Compound; Space group; Method; Result
ErAuAl; F-43m; GGA-PBE; minimum optical phonon frequency ω_min at the Γ point (imaginary modes negative) 105.7 1/cm
Ga2Al3P4As; R3m; GGA-PBEsol; "minimum optical phonon frequency ω_min at the Γ point (imaginary modes negative) 54.83 1/cm; average high-frequency dielectric constant 9.527; direction-averaged n(0) 3.087; optical anisotropy Δn (n_e − n_o) -0.004"